rVV10 gives CoPt3Se8 [R-3m] a DOS within ~0.4 eV of EF of 0.439 states/eV per atom.

PBEsol predicts that a vanadium dopant on an Ag site in L12 Ag3In (1 in 24) has a DOS within ~0.4 eV of EF of 0.375 states/eV per atom, a spin polarization near the Fermi level of 10.51 %, a net μ_spin per cell of 2.098 μ_B and a largest local spin magnetic moment μ_spin of 2.264 μ_B.